We ran r²SCAN molecular dynamics on one impact of a neutral 15 eV Ar atom on bare amorphous Al2O3 (incident along the normal, aimed at a point 0.1 Å from the middle of the widest gap between the top atoms, trajectory axis 0.60 Å from O sitting 1.6 Å below the top and 1.78 Å from Al sitting 1.7 Å below the top, slab temperature 0 K) (remark: not checked against measurements; one trajectory, not a mean; a learned potential made the glass) and found that its kinetic energy of the scattered Ar is 2.54 eV, its ratio of outgoing to incoming kinetic energy for scattered argon is 17.0 %, its angle of emergence of the backscattered Ar from the normal is 9 ° and its total scattering angle of reflected Ar with respect to the incident beam direction is 171 °.

When one impact of a neutral 25 eV Ar atom on initially bare TiN(100), after 5.6 exchanges per nm² of N for O (normal incidence, aimed 0.1 Å from the highest Ti atom, along a line passing 0.10 Å from Ti 0.2 Å below the top and 1.94 Å from N at the top, slab at 0 K) is calculated with r²SCAN molecular dynamics (remark: not checked against measurements; one trajectory, not a mean), the kinetic energy of the scattered Ar is 3.04 eV, the ratio of outgoing to incoming kinetic energy for scattered argon is 12.1 %, the angle of emergence of the backscattered Ar from the normal is 13 ° and the total scattering angle of reflected Ar with respect to the incident beam direction is 167 °.